Simulation summary

Compound & Space group & Case & Method & Remark & Result \\
\hline
orthorhombic ordered Sn0.125Si0.875 & Pmm2, No. 25 & at 0.5 GPa & DFT (r2SCAN) & without LO-TO splitting & highest zone-center phonon 506 cm-1 \\
K4Pt2S2TeSe & Cm & - & PET-OMAD-S (machine-learned potential) & - & formation energy -0.9 eV/atom \\
Pd4Si & Cmmm & - & TM & - & volume 15 Å³/atom \\
tetragonal TiSiS4 & I41/amd, No. 141 & - & DFT-PBEsol & - & elastic constant C33 261.6 GPa; elastic constant C44 51.14 GPa; highest zone-centre vibration of the computed cell 587.7 cm⁻¹; Poisson's ratio (Hill average) 0.287; longitudinal speed of sound in a polycrystal 7.164 km/s; transverse speed of sound in a polycrystal 3.913 km/s \\